{"compound": "amorphous phase of InGaZnO₄ (270 K/ps quench)", "system": "Zn atom (bonded to 4 O; 2.86 Å from the defect) at an O vacancy (charge +2; the missing O was bonded to 1 In, 1 Ga and 2 Zn; nearest metals Ga at 2.2 Å, In at 2.4 Å, Zn at 2.7 Å, Zn at 2.9 Å and Ga at 3.3 Å)", "method": "LAK on r2SCAN geometries", "remark": "such values missed their lab check; a learned potential made the glass", "quadrupole coupling C_Q of ⁶⁷Zn [MHz]": 24.1}